Computed values

| Compound | Functional | Remark | Result |
|---|---|---|---|
| bond scission of adsorbed SiH3Cl that gives SiH3* and Cl* on molybdenum (111) | harmonic transition-state theory on r2SCAN+rVV10//rev-vdW-DF2 | the same calculation in rev-vdW-DF2 missed its lab check on barriers; it probably has a faster way to split | log10 of the rate constant of the forward reaction in s⁻¹ at 200 °C 12.1; log10 of the rate constant of the forward reaction in s⁻¹ at 300 °C 12.2; log10 of the rate constant of the forward reaction in s⁻¹ at 400 °C 12.3; log10 of the backward rate constant in site⁻¹ s⁻¹ at 300 °C and unit coverages -7.9; log₁₀ of the surface reaction probability per collision from the gas phase at 300 °C 0.0 |
| elementary step CH3C(CH2)C(C)CH2* + O* → CH2C(C)C(CH2)CH2* + OH* on Ru(10-15) | harmonic transition-state theory on RPBE//rev-vdW-DF2 | the barrier may be too low, as DFT didn't follow the whole path | base-10 logarithm of the per-site forward rate constant in s⁻¹ at 200 °C and unit coverages -5.6; base-10 logarithm of the per-site forward rate constant in s⁻¹ at 300 °C and unit coverages -2.4; base-10 logarithm of the per-site forward rate constant in s⁻¹ at 400 °C and unit coverages -0.2; log10 of the backward rate constant in site⁻¹ s⁻¹ at 300 °C and unit coverages 1.2 |